At the r2SCAN level, Ag7Ga6Te13 (C2) shows a magnetic moment of 0.0 Bohr magnetons per atom.
According to r²SCAN+rVV10, orthorhombic Pu2Ba2KO6F (Cmc2_1) (remark: the magnetic order is undecided) has a magnetic moment of 0.0 Bohr magnetons per atom.